Simulation summary

[harmonic transition-state theory on optB88-vdW//rev-vdW-DF2] reaction Ru(Me-amd)2* → Ru(Me-amd)* + Me-amd* on Ru(10-11), Me-amd: N,N'-dimethylacetamidinate (remark: the same calculation in rev-vdW-DF2 missed its lab check on barriers; a much lower path may exist; DFT didn't follow the whole path): log10 of the forward rate constant in s⁻¹ (200 °C) = -1.7, log10 of the forward rate constant in s⁻¹ (300 °C) = 1.2, log10 of the forward rate constant in s⁻¹ (400 °C) = 3.3, log10 of the backward rate constant in s⁻¹ (300 °C, per site at unit coverages) = 0.1